clean (110) surface of tungsten, reaction MoOCl4 → MoOCl3* + Cl* at a full inhibitor layer of butanethiol (bound by BuSH → C4H9S* + ½ H2; 6.1 per nm²), less one molecule per cell,, lateral cell area: 1.48 nm²
functional: optB88-vdW//r2SCAN+rVV10
remark: not checked against measurements; other bonds change too; the inhibitors move aside, over an unknown barrier; the reference layer relaxed to a lower form
adsorbed-product state energy with respect to the isolated reactants: -3.87 eV

amorphous HfO2 with 6.7 OH/nm², reaction Ge2H6 → GeH3* + GeH3*, lateral cell area: 1.19 nm²
functional: optB88-vdW//r2SCAN+rVV10
remark: r2SCAN+rVV10 missed its lab check on barriers; a lower path may exist; one patch of a glass that a learned potential made
activation barrier relative to the adsorbed state: 1.06 eV
transition-state energy referenced to the reactants at infinite separation: 0.37 eV

amorphous Al2O3 with 7.2 OH/nm², reaction O-H* + MoO2Cl2 → O-MoO2Cl* + HCl at a full inhibitor layer of octylphosphonic acid (bound by OctPO3H2 → OctPO3H2*; 4.5 per nm²), at a gas pressure of 10 Pa, in a 1.11 nm² simulation cell
functional: transition-state theory on r2SCAN+rVV10
remark: not checked against measurements; an unconfirmed saddle; one patch of a glass that a learned potential made; the reference layer relaxed to a lower form; the slab has a lower form; with estimated vibrations
lg(A/s⁻¹) for the forward reaction of the adsorbed reactant, T = 400 °C: 12.4
log10[k(400 °C)/s⁻¹] for the adsorbed precursor state reacting: -4.3

native cobalt oxide, modelled as wurtzite CoO(0001) with 5.7 bridging OH/nm², reaction Ru(tmm)(CO)3 → Ru(tmm)(CO)2* + CO (Ru(tmm)(CO)3 = tricarbonyl(trimethylenemethane)ruthenium) at a full inhibitor layer of butylphosphonic acid (bound by BuPO3H2 → PC4H10O3* + H*; 2.8 per nm²), at a gas pressure of 10 Pa, in a 1.40 nm² simulation cell
functional: transition-state theory on optB88-vdW//r2SCAN+rVV10
remark: not checked against measurements; this method nearly closes the oxide's gap; with estimated vibrations
log10[k(250 °C)/s⁻¹] for the adsorbed precursor state reacting: -8.2

clean (100) surface of TiN, reaction [C2H5S2]* + Ru(tmm)(CO)3 → [C2H5S2]Ru(tmm)(CO)2* + CO (Ru(tmm)(CO)3 = tricarbonyl(trimethylenemethane)ruthenium) at a full inhibitor layer of 1,2-ethanedithiol (bound by ethanedithiol → C2H5S2* + ½ H2; 3.4 per nm²), lateral cell area: 1.78 nm²
functional: r2SCAN+rVV10
remark: not checked against measurements; the reference layer relaxed to a lower form
adsorbed-product state energy with respect to the isolated reactants: 0.49 eV
reaction energy including product desorption, relative to the separated reactants: 0.59 eV

amorphous SiO2 with 4.1 OH/nm², reaction O-H* + MoCl5 → O-MoCl4* + HCl at a full inhibitor layer of phenol (bound by phenol + OH* → C6H5O* + H2O; 4.1 per nm²), less one molecule per cell,, at a gas pressure of 10 Pa, in a 1.45 nm² simulation cell
functional: transition-state theory on HSE06-D3(BJ)//r2SCAN+rVV10
remark: not checked against measurements; one patch of a glass that a learned potential made; the slab has a lower form; with estimated vibrations
base-10 logarithm of the per-site net rate in s⁻¹ at 250 °C, assuming no competing reactions: -17.1
base-10 logarithm of the per-site net rate in s⁻¹ at 400 °C, assuming no competing reactions: -13.4
base-10 logarithm of the per-site net rate in s⁻¹ at 550 °C, assuming no competing reactions: -11.0

a-Si3N4 surface bearing 4.3 NH2 groups and 4.3 NH groups per nm², reaction [C6H5O]* + Ru(tmm)(CO)3 → [C6H5O]Ru(tmm)(CO)2* + CO (Ru(tmm)(CO)3 = tricarbonyl(trimethylenemethane)ruthenium) at a full inhibitor layer of phenol (bound by phenol → C6H5O* + H*; 1.7 per nm²), less one molecule per cell,, lateral cell area: 1.16 nm²
functional: rev-vdW-DF2//r2SCAN+rVV10
remark: not checked against measurements; its edge-sharing tetrahedra may be unusually reactive; one patch of a glass that a learned potential made; the slab has a lower form
adsorbed-product state energy with respect to the isolated reactants: 1.11 eV
reaction energy including product desorption, relative to the separated reactants: 1.37 eV

clean (0001) surface of ruthenium, reaction CoCp2 → C10H9Co* + H* (by C-H scission; CoCp2 = bis(cyclopentadienyl)cobalt) at a full inhibitor layer of bis(dimethylamino)dimethylsilane (bound by SiMe2(NMe2)2 → SiC6H17N2* + ½ H2; 1.9 per nm²), at a gas pressure of 10 Pa, in a 1.57 nm² simulation cell
functional: transition-state theory on r2SCAN+rVV10
remark: not checked against measurements; assumes that the H is carried off; the inhibitors move aside, over an unknown barrier; with estimated vibrations
base-10 logarithm of the per-site net rate in s⁻¹ at 150 °C, assuming no competing reactions: -2.8
base-10 logarithm of the per-site net rate in s⁻¹ at 250 °C, assuming no competing reactions: -2.4
base-10 logarithm of the per-site net rate in s⁻¹ at 350 °C, assuming no competing reactions: -2.1

Mo(110), with half a layer of O in threefold hollows (2×1), MoOCl4 adsorbed, 1.12 nm² cell
functional: r2SCAN+rVV10
remark: a lower, reacted state exists; a structure isn't fully relaxed; includes a rearrangement of the surface
adsorption-induced dipole moment per cell, positive if its positive end points away from the surface: -0.47 e Å
ΔΦ_ads: 0.75 eV
adsorption-energy ZPE correction: 0.01 eV

clean (0001) surface of cobalt, reaction C4H7O* → C3H7* + CO* at a full inhibitor layer of butanal (bound by butanal → C4H7O* + ½ H2; 6.1 per nm²), lateral cell area: 1.47 nm²
functional: optB88-vdW//r2SCAN+rVV10
remark: r2SCAN+rVV10 missed its lab check on layers' densities and losses
activation energy barrier: 1.17 eV

bare Pt(111), reaction HfCp(NMe2)3 → Hf(C5H5)(NMe2)2* + NMe2* (HfCp(NMe2)3 = (cyclopentadienyl)tris(dimethylamido)hafnium), 1.07 nm² cell, gas at 10 Pa
functional: transition-state theory on r2SCAN+rVV10
remark: this method missed its lab check on sticking probabilities; crowded by its periodic images; its electronic state is in doubt; other bonds change too; the saddle covers only part of the step; the saddle may be that of another motion
lg(A/s⁻¹) for the forward reaction of the adsorbed reactant, T = 250 °C: 14.1
log10[k(250 °C)/s⁻¹] for the adsorbed precursor state reacting: 9.5

clean (111) surface of copper, dimethylbis(methylcyclopentadienyl)hafnium adsorbed on a full inhibitor layer of butanethiol (bound by BuSH → C4H9S* + ½ H2; 6.1 per nm²), less one molecule per cell,, at a gas pressure of 10 Pa, in a 1.48 nm² simulation cell
functional: transition-state theory on rev-vdW-DF2//r2SCAN+rVV10
remark: not checked against measurements; with estimated vibrations
log10 of the equilibrium fractional coverage by the intact molecule at 250 °C, ignoring reactions: -10.1

distorted cubic TaN(100), bare, reaction HfCl4 → HfCl3* + Cl* at a full inhibitor layer of pyridine (bound by pyridine → C5H4N* + ½ H2; 5.2 per nm²), at a gas pressure of 10 Pa, in a 1.54 nm² simulation cell
functional: transition-state theory on optB88-vdW//r2SCAN+rVV10
remark: not checked against measurements; from a constrained structure, not a true saddle; the ideal slab's distortion is peculiar to this cell; the reference layer relaxed to a lower form; the top may be a constrained point on the way into the layer; with estimated vibrations
log10 of the rate constant of the reverse reaction in s⁻¹ at 250 °C: 7.6

bare Cu(111) vs. methylated amorphous SiO2 standing in for SiOCH, σ(Si-CH3) = 2.8 nm⁻², σ(OH) = 1.4 nm⁻², initial uptake of (1,3-cyclohexadiene)(methylcyclopentadienyl)iridium with no inhibitor, precursor pressure of 10 Pa
functional: transition-state theory on r2SCAN+rVV10 (no better than guessing on published processes)
remark: this method missed its lab check on sticking probabilities; first steps on ideal surfaces, not a film's selectivity; one patch of a glass that a learned potential made; the slab may have a lower form; this approach missed its lab check on selectivity
log10 of the Cu(111)/SiOCH uptake rate ratio at 150 °C: 10.3
log10 of the Cu(111)/SiOCH uptake rate ratio at 250 °C: 8.8
log10 of the Cu(111)/SiOCH uptake rate ratio at 350 °C: 6.6

native Mo oxide modelled as amorphous MoO3 at an OH density of 4.1 nm⁻², after the reaction O-H* + MoOF4 → O-MoOF3* + HF, reaction MoOF3* + H2 → MoHOF2* + HF, at a gas pressure of 10 Pa, in a 1.46 nm² simulation cell
functional: transition-state theory on rev-vdW-DF2//r2SCAN+rVV10
remark: not checked against measurements; from a constrained structure, not a true saddle; one patch of a glass that a learned potential made; the precursor's own reaction is doubtful; with estimated vibrations
base-10 logarithm of the per-site net rate in s⁻¹ at 150 °C, assuming no competing reactions: -12.6
base-10 logarithm of the per-site net rate in s⁻¹ at 250 °C, assuming no competing reactions: -9.5
base-10 logarithm of the per-site net rate in s⁻¹ at 350 °C, assuming no competing reactions: -7.3
base-10 logarithm of the per-site net rate in s⁻¹ at 450 °C, assuming no competing reactions: -5.7